Calculated properties

2H-aluminum nitride, Hf substituting for Al paired with Si substituting for Al, charge +1, spin 1/2, about C1 symmetry, nucleus: Si with 4 N at 1.73 to 1.78 Å, part of the defect, 3.25 Å from the atom with the most spin by PBEsol on HSE06 geometries (remark: sensitive to the k-mesh; the isotropic part lacks core polarization) => isotropic hyperfine interaction with the ²⁹Si nucleus -92.3 MHz, ²⁹Si anisotropic hyperfine parameter b (with A∥ = a + 2b) -2.42 MHz
bare Si(100), with buckled dimers (p(2×2)), surface Si atom (bonded to 3 Si, and to Mo of the adsorbate; 0.4 Å below the adsorbate-free surface's top heavy atom) beside reacted MoO2Cl2 (split into ClMoO2 (on Si) and Cl (on Si)), coverage 0.85 per nm² by PBEsol ΔSCF on r2SCAN+rVV10 geometries (remark: its lab check passed, but had no case like this; other products may be lower) => binding energy Eb of the silicon 2p3/2 level with respect to the vacuum level of the surface without adsorbates (calibrated to one measured line) 104.10 eV, Si 2p3/2 chemical shift referenced to the substrate's own Si 2p3/2 line -0.24 eV
a shorted capacitor of polar (Pca21) Hf0.5Zr0.5O2 (001) between N-ended TiN(111) electrodes, 8 cation planes thick, ordered alloy, rock-salt TiN strained to fit the film, abrupt single-domain model, polarization counted from cubic fluorite, with 1/2 O added for each outermost cation at its top interface, polarized toward the top interface by RPBE on r2SCAN+rVV10 geometries (remark: not checked against measurements; an electrode reconstructed; an electrode reconstructed in the reference capacitor; includes any change in the interface's reconstruction) => uncorrected oxygen incorporation energy at the stoichiometric interface with respect to O2 at 0 K -3.13 eV per O added
sapphire (aluminum oxide), Pd at an interstitial site, in the lowest-energy configuration along its migration path by DFT (r2SCAN) (remark: the supercell may bias an open shell's anisotropy; not checked against measurements) => lowest principal value of the elastic dipole tensor for q = +2, EF = E_VBM (positive = expansive) 19.6 eV, intermediate principal value of the elastic dipole tensor (positive = expansive) for charge state +2, Fermi level at the VBM 19.6 eV, maximum eigenvalue of the elastic dipole tensor Pij for q = +2 and EF = E_VBM (positive = expansive) 46.1 eV
bixbyite In2O3 (Ia-3), Zn on In's site next to interstitial H, on the In site with 6 O neighbours at a mean 2.19 Å, net spin 1 μB at charge +1 and 0 μB at charge 0, in a metastable form at charge +1 by DFT (r2SCAN) (remark: the host itself traps this carrier about as well; this method missed its lab check) => (0/+) CTL above the VBM 0.08 eV, (0/+) CTL below the CBM 1.59 eV
molybdenum disilicide (I4/mmm), P at an interstitial site, lowest-energy site, P referenced to gas-phase P2 by RPBE on rescaled r2SCAN geometries (remark: not checked against measurements) => dissolution energy neglecting zero-point vibrations 4.70 eV, dissolution energy with r2SCAN zero-point correction 4.75 eV
Si2CN4 (Aea2), Mo on C's site by DD-RSH-CAM (remark: a further charge may be stable) => most positive stable charge state 2 e
a-InGaZnO4 (6.9 OH/nm²), band of the O-H stretch of OH bonded to two Zn (one mode per cell) at the reacting site before the step O-H* + Si(OEt)4 → O-Si(OEt)3* + EtOH, computational cell 1.2 nm² in area by rev-vdW-DF2 (remark: one small patch, and a learned potential made the glass) => average interatomic distance in the bonds that stretch 0.972 angstrom